Calculated properties

formula, symmetry, method, average DOS within approximately ±0.4 eV of the Fermi level [states/eV per atom]
Si4C3Sn, P3m1, r2SCAN, 0.246